phonons alone in r2SCAN, at 300 K gives orthorhombic scandium monogermanide (space group Cmcm) a r2SCAN electron mean free path at room temperature of 8.3 nm. phonons alone in r2SCAN, at 300 K predicts that Os2B3 (space group P63/mmc) has a r2SCAN electron mean free path at room temperature of 17.7 nm.